[DFT-r2SCAN] La₂Zn₇Ag [Amm2]: crystal density = 7.069 g/cc, mean nearest-neighbour (NN) spacing = 2.672 Å, cell parameter a = 6.093 Å, lattice parameter b = 6.260 Å, unit cell dimension c = 10.39 Å, mean Zn–neighbor distance (5 nearest neighbors) = 2.586 Å
[MACE-MPA-0+D3(BJ) (machine-learned potential)] ZrCl₂I₂ [P2/c], neutral Cu at an interstitial site, 30-site supercell, all Δμ = 0 relative to the elemental phases: defect formation enthalpy ΔHf = 0.46 eV
[DFT-PBEsol] Ga₃AlN₂P₂ [R3m]: elastic tensor component C33 = 253.0 GPa, elastic tensor component C44 = 52.39 GPa, Poisson's ratio νH in the Hill approximation = 0.290, empirical Vickers hardness estimate = 8.147 GPa
[MS1] Zr₃GeO₈ [I4̄2m], substitutional Ag on the Zr site (8-fold site), on 1 of 6 sublattice sites: total spin moment ms of the cell = 0.999 μ_B, maximum site-projected spin moment = 0.243 μ_B